DFT results

* WTaN₂ (space group Pmm2), Sb substituting for W, 25% Sb doping: DFT (r2SCAN) density of states within about 0.4 eV of the Fermi energy 0.307 states/eV per atom
* CuCdF₄ (space group I4/mcm), Ag substituting for Cu, 1 of 4 replaced: PBE+U (remark: doubtful: the cell isn't fully relaxed) net spin magnetisation per cell 2 μB, maximum spin magnetic moment on a single atom 0.775 μB
* GaInAs₂ (space group P3m1), neutral vacancy on the As sublattice (site 3 of 6), 48-atom simulation cell, with respect to the elemental phases: r2SCAN+D4 (remark: doubtful: it includes the strain energy of another functional's geometry) formation energy 3.2 eV
* Ge4Te3Se (space group R3m): DFT (r2SCAN) vt (polycrystal) 1.999 km/s, elastic Debye temperature θD 219.4 K